{"compound": "3C-SiC", "space_group": "F4̄3m, #216", "system": "niobium replacing silicon (Nb(Si)), 1×10²⁰ cm⁻³ of defects in the +1 charge state, neglecting phonon-carrier scattering", "method": "r2SCAN + T-matrix and Boltzmann transport", "remark": "this method missed its lab check on dopants that give free carriers; the defect's scattering is probably a little low", "mean phonon-defect scattering rate τ⁻¹ at a frequency of 2 THz [ns⁻¹]": 0.68, "mean phonon-defect scattering rate τ⁻¹ at a frequency of 3 THz [ns⁻¹]": 5.4, "mean phonon-defect scattering rate τ⁻¹ at a frequency of 4 THz [ns⁻¹]": 43, "mean phonon-defect scattering rate τ⁻¹ at a frequency of 6 THz [ns⁻¹]": 290, "mean phonon-defect scattering rate τ⁻¹ at a frequency of 8 THz [ns⁻¹]": 100, "mean phonon-defect scattering rate τ⁻¹ at a frequency of 12 THz [ns⁻¹]": 67}
{"compound": "zinc-blende Ge₀.₅Si₀.₅", "system": "selenium replacing germanium (Se(Ge)), ordered configuration, +1 charge state, spin moment 1 μ_B, carrier scattering excluded, defect density 1e20 cm⁻³", "method": "r2SCAN + T-matrix and Boltzmann transport", "remark": "this method missed its lab check on dopants that give free carriers; leaves out scattering by the defect's spin or reorientation; the real, disordered material conducts heat much less well", "mean phonon-defect scattering rate τ⁻¹ at a frequency of 0.5 THz [ns⁻¹]": 0.094, "mean phonon-defect scattering rate τ⁻¹ at a frequency of 1 THz [ns⁻¹]": 1.8, "mean phonon-defect scattering rate τ⁻¹ at a frequency of 1.5 THz [ns⁻¹]": 14, "mean phonon-defect scattering rate τ⁻¹ at a frequency of 2 THz [ns⁻¹]": 87, "mean phonon-defect scattering rate τ⁻¹ at a frequency of 3 THz [ns⁻¹]": 73, "mean phonon-defect scattering rate τ⁻¹ at a frequency of 4 THz [ns⁻¹]": 48}
{"compound": "bixbyite In₂O₃", "system": "phosphorus replacing oxygen (P(O)), q = +5, P relaxed off-site to a vacancy–interstitial-like geometry, no electron–phonon scattering, defect density 1e20 cm⁻³", "method": "r2SCAN + T-matrix and Boltzmann transport", "remark": "this method missed its lab check on dopants that give free carriers; the defect's scattering is probably a little low; rough, as an atom is too loosely held to be harmonic", "mean phonon-defect scattering rate τ⁻¹ at a frequency of 0.5 THz [ns⁻¹]": 8.6, "mean phonon-defect scattering rate τ⁻¹ at a frequency of 1 THz [ns⁻¹]": 140, "mean phonon-defect scattering rate τ⁻¹ at a frequency of 1.5 THz [ns⁻¹]": 180, "mean phonon-defect scattering rate τ⁻¹ at a frequency of 2 THz [ns⁻¹]": 140, "mean phonon-defect scattering rate τ⁻¹ at a frequency of 3 THz [ns⁻¹]": 200, "mean phonon-defect scattering rate τ⁻¹ at a frequency of 4 THz [ns⁻¹]": 170}
{"compound": "Ga1 In1 O4 Zn1", "space_group": "R3m, #160", "system": "arsenic replacing gallium (As(Ga)), ordered model, charge q = 0, n_def = 1×10²⁰ cm⁻³", "method": "HSE06 (partly with r2SCAN force constants) + T-matrix and Boltzmann transport", "remark": "the same calculation in r2SCAN missed its lab check; the real, disordered material conducts heat much less well", "mean phonon-defect scattering rate τ⁻¹ at a frequency of 0.5 THz [ns⁻¹]": 0.065, "mean phonon-defect scattering rate τ⁻¹ at a frequency of 1 THz [ns⁻¹]": 1.4, "mean phonon-defect scattering rate τ⁻¹ at a frequency of 1.5 THz [ns⁻¹]": 16, "mean phonon-defect scattering rate τ⁻¹ at a frequency of 2 THz [ns⁻¹]": 170, "mean phonon-defect scattering rate τ⁻¹ at a frequency of 3 THz [ns⁻¹]": 59, "mean phonon-defect scattering rate τ⁻¹ at a frequency of 4 THz [ns⁻¹]": 65}
{"compound": "BN", "space_group": "F-43m", "system": "Sn on B's site, charge +1, no free-carrier scattering, 1e20 defects/cm³", "method": "PBEsol (partly with r2SCAN force constants) + T-matrix and Boltzmann transport", "remark": "the same calculation in r2SCAN missed its lab check on dopants that give free carriers; the defect's scattering is probably a little low; from a small supercell, whose images affect the defect strongly", "mean phonon-defect scattering rate τ⁻¹ at a frequency of 3 THz [ns⁻¹]": 4.1, "mean phonon-defect scattering rate τ⁻¹ at a frequency of 4 THz [ns⁻¹]": 34, "mean phonon-defect scattering rate τ⁻¹ at a frequency of 6 THz [ns⁻¹]": 550, "mean phonon-defect scattering rate τ⁻¹ at a frequency of 8 THz [ns⁻¹]": 88, "mean phonon-defect scattering rate τ⁻¹ at a frequency of 12 THz [ns⁻¹]": 72, "mean phonon-defect scattering rate τ⁻¹ at a frequency of 16 THz [ns⁻¹]": 100}
{"compound": "periclase (MgO)", "system": "manganese replacing magnesium (Mn(Mg)), defect charge +2, spin moment 3 μ_B, concentration 1·10²⁰ cm⁻³, neglecting scattering by free electrons and holes", "method": "r2SCAN + T-matrix and Boltzmann transport", "remark": "this method missed its lab check on dopants that give free carriers; the defect's scattering is probably a little low; leaves out scattering by the defect's spin or reorientation", "mean phonon-defect scattering rate τ⁻¹ at a frequency of 2 THz [ns⁻¹]": 0.21, "mean phonon-defect scattering rate τ⁻¹ at a frequency of 3 THz [ns⁻¹]": 1.1, "mean phonon-defect scattering rate τ⁻¹ at a frequency of 4 THz [ns⁻¹]": 4.9, "mean phonon-defect scattering rate τ⁻¹ at a frequency of 6 THz [ns⁻¹]": 76, "mean phonon-defect scattering rate τ⁻¹ at a frequency of 8 THz [ns⁻¹]": 98, "mean phonon-defect scattering rate τ⁻¹ at a frequency of 12 THz [ns⁻¹]": 140}
{"compound": "wurtzite AlN", "space_group": "P63mc", "system": "Ge on Al's site, charge -1, no free-carrier scattering, 1e20 defects/cm³", "method": "r2SCAN + T-matrix and Boltzmann transport", "remark": "this method missed its lab check on dopants that give free carriers; the defect's scattering is probably a little low", "mean phonon-defect scattering rate τ⁻¹ at a frequency of 2 THz [ns⁻¹]": 14, "mean phonon-defect scattering rate τ⁻¹ at a frequency of 3 THz [ns⁻¹]": 510, "mean phonon-defect scattering rate τ⁻¹ at a frequency of 4 THz [ns⁻¹]": 75, "mean phonon-defect scattering rate τ⁻¹ at a frequency of 6 THz [ns⁻¹]": 150, "mean phonon-defect scattering rate τ⁻¹ at a frequency of 8 THz [ns⁻¹]": 130, "mean phonon-defect scattering rate τ⁻¹ at a frequency of 12 THz [ns⁻¹]": 140}
{"compound": "wurtzite ZnO", "system": "arsenic replacing zinc (As(Zn)), 1×10²⁰ cm⁻³ of defects in the +3 charge state, neglecting phonon-carrier scattering", "method": "HSE06 (partly with r2SCAN force constants) + T-matrix and Boltzmann transport", "remark": "the same calculation in r2SCAN missed its lab check on dopants that give free carriers; the defect's scattering is probably a little low", "mean phonon-defect scattering rate τ⁻¹ at a frequency of 1.5 THz [ns⁻¹]": 6.5, "mean phonon-defect scattering rate τ⁻¹ at a frequency of 2 THz [ns⁻¹]": 59, "mean phonon-defect scattering rate τ⁻¹ at a frequency of 3 THz [ns⁻¹]": 130, "mean phonon-defect scattering rate τ⁻¹ at a frequency of 4 THz [ns⁻¹]": 120}
{"compound": "C", "space_group": "Fd-3m", "system": "V on C's site, charge +1, V relaxed off the site, no free-carrier scattering, 1e20 defects/cm³", "method": "PBEsol (partly with r2SCAN force constants) + T-matrix and Boltzmann transport", "remark": "the same calculation in r2SCAN missed its lab check on dopants that give free carriers; from a small supercell, whose images affect the defect strongly", "mean phonon-defect scattering rate τ⁻¹ at a frequency of 4 THz [ns⁻¹]": 0.97, "mean phonon-defect scattering rate τ⁻¹ at a frequency of 6 THz [ns⁻¹]": 8.1, "mean phonon-defect scattering rate τ⁻¹ at a frequency of 8 THz [ns⁻¹]": 110, "mean phonon-defect scattering rate τ⁻¹ at a frequency of 12 THz [ns⁻¹]": 150, "mean phonon-defect scattering rate τ⁻¹ at a frequency of 16 THz [ns⁻¹]": 150, "mean phonon-defect scattering rate τ⁻¹ at a frequency of 24 THz [ns⁻¹]": 140}
{"compound": "cubic AlAs", "system": "oxygen replacing arsenic (O(As)), q = +1, O relaxed off-site, no electron–phonon scattering, defect density 1e20 cm⁻³", "method": "HSE06 (partly with r2SCAN force constants) + T-matrix and Boltzmann transport", "remark": "the same calculation in r2SCAN missed its lab check on dopants that give free carriers; the defect's scattering is probably a little low", "mean phonon-defect scattering rate τ⁻¹ at a frequency of 0.5 THz [ns⁻¹]": 0.039, "mean phonon-defect scattering rate τ⁻¹ at a frequency of 1 THz [ns⁻¹]": 0.74, "mean phonon-defect scattering rate τ⁻¹ at a frequency of 1.5 THz [ns⁻¹]": 5.1, "mean phonon-defect scattering rate τ⁻¹ at a frequency of 2 THz [ns⁻¹]": 29, "mean phonon-defect scattering rate τ⁻¹ at a frequency of 3 THz [ns⁻¹]": 78, "mean phonon-defect scattering rate τ⁻¹ at a frequency of 4 THz [ns⁻¹]": 110}
{"compound": "diamond cubic Si", "system": "titanium on a lattice site (Ti(Si)), neutral defects at 1e20 cm⁻³", "method": "PBEsol (partly with r2SCAN force constants) + T-matrix and Boltzmann transport", "remark": "the same calculation in r2SCAN missed its lab check; from a small supercell, whose images affect the defect strongly", "mean phonon-defect scattering rate τ⁻¹ at a frequency of 1 THz [ns⁻¹]": 0.75, "mean phonon-defect scattering rate τ⁻¹ at a frequency of 1.5 THz [ns⁻¹]": 5.4, "mean phonon-defect scattering rate τ⁻¹ at a frequency of 2 THz [ns⁻¹]": 93, "mean phonon-defect scattering rate τ⁻¹ at a frequency of 3 THz [ns⁻¹]": 270, "mean phonon-defect scattering rate τ⁻¹ at a frequency of 4 THz [ns⁻¹]": 160, "mean phonon-defect scattering rate τ⁻¹ at a frequency of 6 THz [ns⁻¹]": 110}
{"compound": "alpha-Ga₂O₃", "system": "tin replacing gallium (Sn(Ga)), 1×10²⁰ cm⁻³ of defects in the +1 charge state, neglecting phonon-carrier scattering", "method": "r2SCAN + T-matrix and Boltzmann transport", "remark": "this method missed its lab check on dopants that give free carriers; the defect's scattering is probably a little low", "mean phonon-defect scattering rate τ⁻¹ at a frequency of 1.5 THz [ns⁻¹]": 0.24, "mean phonon-defect scattering rate τ⁻¹ at a frequency of 2 THz [ns⁻¹]": 0.88, "mean phonon-defect scattering rate τ⁻¹ at a frequency of 3 THz [ns⁻¹]": 8.0, "mean phonon-defect scattering rate τ⁻¹ at a frequency of 4 THz [ns⁻¹]": 37, "mean phonon-defect scattering rate τ⁻¹ at a frequency of 6 THz [ns⁻¹]": 23, "mean phonon-defect scattering rate τ⁻¹ at a frequency of 8 THz [ns⁻¹]": 54}
{"compound": "alpha-Al₂O₃", "system": "beryllium replacing aluminum (Be(Al)), q = +3, Be relaxed off-site, no electron–phonon scattering, defect density 1e20 cm⁻³", "method": "PBEsol (partly with r2SCAN force constants) + T-matrix and Boltzmann transport", "remark": "the same calculation in r2SCAN missed its lab check on dopants that give free carriers; the defect's scattering is probably a little low", "mean phonon-defect scattering rate τ⁻¹ at a frequency of 2 THz [ns⁻¹]": 2.0, "mean phonon-defect scattering rate τ⁻¹ at a frequency of 3 THz [ns⁻¹]": 11, "mean phonon-defect scattering rate τ⁻¹ at a frequency of 4 THz [ns⁻¹]": 87, "mean phonon-defect scattering rate τ⁻¹ at a frequency of 6 THz [ns⁻¹]": 140, "mean phonon-defect scattering rate τ⁻¹ at a frequency of 8 THz [ns⁻¹]": 200, "mean phonon-defect scattering rate τ⁻¹ at a frequency of 12 THz [ns⁻¹]": 230}
{"compound": "zinc-blende InP", "space_group": "F-43m", "system": "interstitial Al, charge +3, no free-carrier scattering, 1e20 defects/cm³", "method": "r2SCAN + T-matrix and Boltzmann transport", "remark": "this method missed its lab check on dopants that give free carriers; the defect's scattering is probably a little low", "mean phonon-defect scattering rate τ⁻¹ at a frequency of 0.5 THz [ns⁻¹]": 0.014, "mean phonon-defect scattering rate τ⁻¹ at a frequency of 1 THz [ns⁻¹]": 0.88, "mean phonon-defect scattering rate τ⁻¹ at a frequency of 1.5 THz [ns⁻¹]": 35, "mean phonon-defect scattering rate τ⁻¹ at a frequency of 2 THz [ns⁻¹]": 83, "mean phonon-defect scattering rate τ⁻¹ at a frequency of 3 THz [ns⁻¹]": 60}
{"compound": "monoclinic HfO2", "space_group": "P21/c", "system": "vacancy on O's site, threefold O site, charge +2, no free-carrier scattering, 1e20 defects/cm³", "method": "r2SCAN + T-matrix and Boltzmann transport", "remark": "this method missed its lab check on dopants that give free carriers; the defect's scattering is probably a little low; the host's anharmonic force constants fit less well than usual; a lower structure may have been missed; this charge state may not be the stable one", "mean phonon-defect scattering rate τ⁻¹ at a frequency of 1.5 THz [ns⁻¹]": 4.1, "mean phonon-defect scattering rate τ⁻¹ at a frequency of 2 THz [ns⁻¹]": 16, "mean phonon-defect scattering rate τ⁻¹ at a frequency of 3 THz [ns⁻¹]": 60, "mean phonon-defect scattering rate τ⁻¹ at a frequency of 4 THz [ns⁻¹]": 74, "mean phonon-defect scattering rate τ⁻¹ at a frequency of 6 THz [ns⁻¹]": 100, "mean phonon-defect scattering rate τ⁻¹ at a frequency of 8 THz [ns⁻¹]": 130}
{"compound": "β-Si3N4", "space_group": "P63/m", "system": "V on Si's site, charge -1, 2 unpaired electrons, no free-carrier scattering, 1e20 defects/cm³", "method": "r2SCAN + T-matrix and Boltzmann transport", "remark": "this method missed its lab check on dopants that give free carriers; the defect's scattering is probably a little low; leaves out scattering by the defect's spin or reorientation; this method makes the pure crystal's conductivity far too high", "mean phonon-defect scattering rate τ⁻¹ at a frequency of 2 THz [ns⁻¹]": 1.2, "mean phonon-defect scattering rate τ⁻¹ at a frequency of 3 THz [ns⁻¹]": 21, "mean phonon-defect scattering rate τ⁻¹ at a frequency of 4 THz [ns⁻¹]": 67, "mean phonon-defect scattering rate τ⁻¹ at a frequency of 6 THz [ns⁻¹]": 210, "mean phonon-defect scattering rate τ⁻¹ at a frequency of 8 THz [ns⁻¹]": 170, "mean phonon-defect scattering rate τ⁻¹ at a frequency of 12 THz [ns⁻¹]": 120}
{"compound": "wurtzite InN", "system": "V_N, 1×10²⁰ cm⁻³ of defects in the +3 charge state, neglecting phonon-carrier scattering", "method": "PBEsol (partly with r2SCAN force constants) + T-matrix and Boltzmann transport", "remark": "the same calculation in r2SCAN missed its lab check on dopants that give free carriers; the defect's scattering is probably a little low; the host's gap nearly or wholly closes in this functional; a lower structure may have been missed; this charge state may not be the stable one", "mean phonon-defect scattering rate τ⁻¹ at a frequency of 0.5 THz [ns⁻¹]": 0.11, "mean phonon-defect scattering rate τ⁻¹ at a frequency of 1 THz [ns⁻¹]": 2.0, "mean phonon-defect scattering rate τ⁻¹ at a frequency of 1.5 THz [ns⁻¹]": 24, "mean phonon-defect scattering rate τ⁻¹ at a frequency of 2 THz [ns⁻¹]": 120, "mean phonon-defect scattering rate τ⁻¹ at a frequency of 3 THz [ns⁻¹]": 86, "mean phonon-defect scattering rate τ⁻¹ at a frequency of 4 THz [ns⁻¹]": 62}
{"compound": "rutile SnO₂", "space_group": "P4₂/mnm, #136", "system": "sodium replacing tin (Na(Sn)), 1×10²⁰ cm⁻³ of defects in the -3 charge state, neglecting phonon-carrier scattering", "method": "HSE06 (partly with r2SCAN force constants) + T-matrix and Boltzmann transport", "remark": "the same calculation in r2SCAN missed its lab check on dopants that give free carriers; the defect's scattering is probably a little low; the change in the bonds probably reaches beyond the atoms calculated", "mean phonon-defect scattering rate τ⁻¹ at a frequency of 1.5 THz [ns⁻¹]": 1.7, "mean phonon-defect scattering rate τ⁻¹ at a frequency of 2 THz [ns⁻¹]": 5.4, "mean phonon-defect scattering rate τ⁻¹ at a frequency of 3 THz [ns⁻¹]": 53, "mean phonon-defect scattering rate τ⁻¹ at a frequency of 4 THz [ns⁻¹]": 88, "mean phonon-defect scattering rate τ⁻¹ at a frequency of 6 THz [ns⁻¹]": 170, "mean phonon-defect scattering rate τ⁻¹ at a frequency of 8 THz [ns⁻¹]": 110}
{"compound": "diamond-cubic Ge", "system": "oxygen on a lattice site (O(Ge)), neutral charge state, relaxed off-site O, defect density 1e20 cm^-3", "method": "HSE06 (partly with r2SCAN force constants) + T-matrix and Boltzmann transport", "remark": "the same calculation in r2SCAN missed its lab check; from a small supercell, whose images affect the defect strongly; rough, as an atom is too loosely held to be harmonic; rough, as it relaxed to another structure than r2SCAN's; that move may be an artifact of one k-point; rough, as its distortion may be an artifact of one k-point", "mean phonon-defect scattering rate τ⁻¹ at a frequency of 0.5 THz [ns⁻¹]": 4.0, "mean phonon-defect scattering rate τ⁻¹ at a frequency of 1 THz [ns⁻¹]": 180, "mean phonon-defect scattering rate τ⁻¹ at a frequency of 1.5 THz [ns⁻¹]": 54, "mean phonon-defect scattering rate τ⁻¹ at a frequency of 2 THz [ns⁻¹]": 75, "mean phonon-defect scattering rate τ⁻¹ at a frequency of 3 THz [ns⁻¹]": 85, "mean phonon-defect scattering rate τ⁻¹ at a frequency of 4 THz [ns⁻¹]": 32}